Simulation summary

formula	symmetry	method	formation enthalpy [eV/atom]
monoclinic AgPb2Hg2O6 (silver lead mercury oxide)	No. 12	r²SCAN	-0.61